LiMg4Cd4 [P-3m1] was studied in r2SCAN, where its energy above the convex hull of competing phases equals 24 meV/atom and its total density of states (TDOS) at EF equals 0.28 per eV per atom.
Measurements on LiVO2 (R-3m) find a density of 4.4 g/cm³. LiVO2 [Cmc2_1, No. 36] was studied in r²SCAN+U, where its calculated density equals 4.07 g/cm3 and its energy above the convex hull of competing phases equals 38 meV/atom.
Within r²SCAN+U, WO2 (tungsten dioxide) [P2_1/c, No. 14] is found to have a largest atomic magnetic moment of 0.62 μB and a magnetization of 0.00 T.
CdIn2GeN4 [I-42m, No. 121] (carriers: holes) was studied in HSE06, where its smallest HSE06-calculated vertical energy distance from the hole band to the next band near the VB edge equals 0.10 eV.
VW2Se2S2 [P-1, No. 2] was studied in r²SCAN+rVV10, where its largest atomic magnetic moment equals 2.17 μB, its magnetization equals 0.00 T and its min(E_non-FM) − EFM equals -157 meV per magnetic atom.
Within r2SCAN, Ho3Zr2Al4 [P6_3/mcm, No. 193] is found to have a volume of 23 Å³/atom.
Within G0W0 from r²SCAN, with spin-orbit coupling where it matters, averaged at 300 K, over all directions, BeGa2O4 [Pnma, No. 62] (start: r²SCAN, carriers: holes) is found to have a direction-averaged hole mass from G0W0 of 1.63 m_e.
NASICON-type calcium zirconium phosphate was studied in HSE06, where its theoretical direct band gap equals 6.22 eV.